Calculated properties

Ba2MnO3 (C2/c) by r²SCAN → largest atomic moment 3.60 μB, magnetisation 0.00 T, lead of parallel spins over the best other order -182 meV per magnetic atom
Ti2AlO5 (Cmcm) by r²SCAN → largest atomic moment 0.34 μB, magnetisation 0.13 T, lead of parallel spins over the best other order 5 meV per magnetic atom
Ir4BiBa5O18 (P1) by r²SCAN (remark: the magnetic order is undecided) → largest atomic moment 0.97 μB, magnetisation 0.03 T, lead of parallel spins over the best other order -75 meV per magnetic atom
Gd2NCl2 (P-3m1) by r²SCAN+rVV10 (remark: the magnetic order is undecided) → largest atomic moment 7.00 μB, magnetisation 1.60 T, size of the spin polarisation at Fermi level 13 %, lead of parallel spins over the best other order 0.0 meV per magnetic atom
LiAcBi (P4/nmm) by r²SCAN+rVV10 → largest atomic moment 0.11 μB, magnetisation 0.00 T, size of the spin polarisation at Fermi level 0.00 %, lead of parallel spins over the best other order -6 meV per magnetic atom
Ga3Sc5 (C2/m) by r²SCAN (remark: the magnetic order is undecided) → largest atomic moment 0.04 μB, magnetisation 0.02 T, size of the spin polarisation at Fermi level 12 %
Mn2ZnO6 (P-31m) by r²SCAN+U+rVV10 → largest atomic moment 2.55 μB, magnetisation 0.54 T, size of the spin polarisation at Fermi level 100 %, lead of parallel spins over the best other order 70.4 meV per magnetic atom
MnNdO4 (P21/c) by r²SCAN (remark: 4f moments left out; the magnetic order is undecided) → largest atomic moment 1.47 μB, magnetisation 0.30 T, lead of parallel spins over the best other order -1 meV per magnetic atom
CdGd3O (Pm-3m) by r²SCAN → largest atomic moment 7.06 μB, magnetisation 0.00 T, size of the spin polarisation at Fermi level 0.00 %, lead of parallel spins over the best other order -13 meV per magnetic atom
RuNdSr2O6 (C2/m) by r²SCAN+rVV10 (remark: 4f moments left out) → largest atomic moment 1.61 μB, magnetisation 0.00 T, lead of parallel spins over the best other order -33 meV per magnetic atom
Fe3MnCa2Sr2O12 (Pm) by r²SCAN+U → largest atomic moment 3.51 μB, magnetisation 0.79 T, size of the spin polarisation at Fermi level 100 %, lead of parallel spins over the best other order 25 meV per magnetic atom
orthorhombic CoLa2O4 by HSE → largest atomic moment 2.52 μB, magnetisation 0.00 T, lead of parallel spins over the best other order -64 meV per magnetic atom [experimental value: ordered moment = 2.9 μB (for Co)]
Tb3Pr2Si4 (P21/c) by r²SCAN (remark: 4f moments left out; the magnetic order is undecided) → largest atomic moment 0.10 μB, magnetisation 0.06 T, size of the spin polarisation at Fermi level 25 %, lead of parallel spins over the best other order 4 meV per magnetic atom
Sr7MgMn4Fe4O24 (R3m) by r²SCAN → largest atomic moment 3.18 μB, magnetisation 0.58 T, size of the spin polarisation at Fermi level 100 %, lead of parallel spins over the best other order -25 meV per magnetic atom
Pd12FeTi3 (P-6m2) by r²SCAN → largest atomic moment 3.65 μB, magnetisation 0.00 T, size of the spin polarisation at Fermi level 0.00 %, lead of parallel spins over the best other order -43 meV per magnetic atom
Al3Fe7 (C2/m) by r²SCAN → largest atomic moment 2.69 μB, magnetisation 1.62 T, size of the spin polarisation at Fermi level 11 %, lead of parallel spins over the best other order 55 meV per magnetic atom
Ba4Ru6O19 (I23) by r²SCAN → largest atomic moment 1.35 μB, magnetisation 0.00 T, lead of parallel spins over the best other order -141 meV per magnetic atom
CrTmO4 (I41/amd) by HSE (remark: 4f moments left out) → largest atomic moment 0.77 μB, magnetisation 0.15 T, lead of parallel spins over the best other order 1 meV per magnetic atom
Na6FeS4O16 (P21/c) by r²SCAN+rVV10 (remark: the magnetic order is undecided) → largest atomic moment 3.43 μB, magnetisation 0.14 T, lead of parallel spins over the best other order 0.0 meV per magnetic atom
Co4Ga3Ge (P4/mmm) by r²SCAN (remark: the magnetic order is undecided) → largest atomic moment 0.89 μB, magnetisation 0.20 T, size of the spin polarisation at Fermi level 10 %, lead of parallel spins over the best other order -7 meV per magnetic atom
Y3Gd5O12 (I212121) by r²SCAN (remark: the magnetic order is undecided) → largest atomic moment 6.85 μB, magnetisation 0.26 T, lead of parallel spins over the best other order -4 meV per magnetic atom
Sn15CrO32 (Fmmm) by B3LYP (remark: the magnetic order is undecided) → largest atomic moment 1.75 μB, magnetisation 0.04 T
La3LiGe3 (C2/m) by r²SCAN → largest atomic moment 0.18 μB, magnetisation 0.00 T, size of the spin polarisation at Fermi level 0.00 %, lead of parallel spins over the best other order -10 meV per magnetic atom
Ti13O22 (Cmce) by r²SCAN → largest atomic moment 0.24 μB, magnetisation 0.00 T, size of the spin polarisation at Fermi level 0.00 %, lead of parallel spins over the best other order -9 meV per magnetic atom
HfTiN (P3m1) by r²SCAN → largest atomic moment 0.09 μB, magnetisation 0.07 T, size of the spin polarisation at Fermi level 19 %
WTiO4 (P2/m) by r²SCAN+U → largest atomic moment 0.86 μB, magnetisation 0.00 T, lead of parallel spins over the best other order -90 meV per magnetic atom
OsAg2Br6 (R-3) by r²SCAN+rVV10 → largest atomic moment 1.14 μB, magnetisation 0.00 T
MnMg31O32 (Pm-3m) by r²SCAN0 (remark: the magnetic order is undecided) → largest atomic moment 4.24 μB, magnetisation 0.10 T
InNi5La (P63/mmc) by r²SCAN (remark: the magnetic order is undecided) → largest atomic moment 0.51 μB, magnetisation 0.16 T, size of the spin polarisation at Fermi level 38 %, lead of parallel spins over the best other order 1 meV per magnetic atom
Fe4Mn2BaO11 (Cc) by r²SCAN+U → largest atomic moment 3.95 μB, magnetisation 0.36 T, lead of parallel spins over the best other order -150 meV per magnetic atom
RhPd2 (I4/mmm) by r²SCAN → largest atomic moment 1.31 μB, magnetisation 0.59 T, size of the spin polarisation at Fermi level 56 %, lead of parallel spins over the best other order 49 meV per magnetic atom
PaVB4 (Cmmm) by r²SCAN → largest atomic moment 0.71 μB, magnetisation 0.00 T, size of the spin polarisation at Fermi level 0.00 %, lead of parallel spins over the best other order -36 meV per magnetic atom